Calculated properties

| crystal | symmetry | method | result |
|---|---|---|---|
| MgZnTeSe | R3m, rhombohedral | r2SCAN+rVV10 shifted to the HSE06 gap | index of refraction at 589 nm for light polarized perpendicular to the c-axis 2.61; index of refraction along c at a wavelength of 589 nm 2.52 |
| Fe2GeO5 | P-1 | r2SCAN+U | effective valence band density of states (300 K) 1.2e+20 cm⁻³; E(VB) − E(VB−1) in the spin channel of the valence-band maximum 0.00 eV; splitting between the highest spin-up and highest spin-down valence states 0.16 eV |
| Na2Cu2(P2O7)F2 | C2/c | r2SCAN+U | average spin moment ms per Cu site including the moments it induces 1 μ_B |
| Rb3SiF7 | P4/mbm | r2SCAN | E above hull 0.0 meV atom⁻¹; cohesive energy Ec 4.51 eV per atom; ρ_calc 3.84 g/cc |
| Sr3Pd2Pt2Ga4 | P-3m1, trigonal | r2SCAN | worst-axis ρ0λ 22.8 ×10⁻¹⁶ Ω m² |
| K3Y2ScO6 | C2/m | r2SCAN | hole mass along the a-axis 1.7 m_0; b-axis hole mass mh,b 1.8 m_0; mh* (⊥ ab plane) 7.2 m_0 |
| MgRuNbO6 | P42nm, tetragonal | r2SCAN | basal-plane hole effective mass 3.2 m_0; c-axis hole effective mass 3.8 m_0 |
| LaAuSi | P63/mmc, hexagonal | r2SCAN | C11 181 GPa; C12 68.3 GPa; C13 65.3 GPa; C33 114 GPa; C44 43.5 GPa |
| YCo6As4 | P-6m2 | r2SCAN | distance between the nearest cobalt and arsenic atoms 2.31 Å; distance between the nearest yttrium and arsenic atoms 2.87 Å |
| ScMnGa2 | Cmcm, orthorhombic | r2SCAN | worst-axis ρ0λ 22.4 ×10⁻¹⁶ Ω m²; degree of transport spin polarisation 2 % |
| NaPbBr2Cl | Cmcm, orthorhombic | HSE06 | calculated direct gap Eg^dir 4.41 eV; calculated energy gap including spin-orbit interaction 3.64 eV; calculated min. direct gap (incl. SOC) 3.85 eV |
| cubic RbCaF3 | - | r2SCAN+SOC | spin-orbit split-off energy 0.031 eV; valence-band spin-splitting energy 0.00 meV; k-linear spin-splitting coefficient of the valence band 0.00 eV Å; conduction-electron spin splitting 0.00 meV; CB spin-splitting coefficient α 0.00 eV Å |
| In3PaF8 | Pm-3m | r2SCAN | distance between the nearest protactinium and fluorine atoms 2.22 Å; distance between the nearest indium and fluorine atoms 2.80 Å |
| AgPuS2 | P21/m | r2SCAN | electron DOS effective mass 9.3 m_0; conduction-band effective DOS at room temperature 7.1e+20 cm⁻³; energy separation to the next conduction band of the same spin 0.00 eV; effective mass of holes 9.2 m_0; density of states effective mass of holes 8.3 m_0; effective valence band density of states (300 K) 6e+20 cm⁻³ |
| CaAu2Sn2 | C2/m, monoclinic | r2SCAN | distance between the nearest gold and tin atoms 2.72 Å; distance between the nearest calcium and gold atoms 3.28 Å |
| La2AgAl4Si3 | P-4m2 | r2SCAN | worst-axis ρ0λ 22.3 ×10⁻¹⁶ Ω m² |